Computed values

compound & case & method & remark & ΔE_seg for the lowest-energy segregation site, bulk NiAl substitutional reference (negative = attractive) [eV] \\
\hline
Ag substituting for Ni at the Σ3 (111)[1-10] symmetric tilt grain boundary in NiAl with the CsCl structure & one segregated atom for every 0.57 nm² of boundary & DFT (PBEsol) & not checked against measurements & -0.28 \\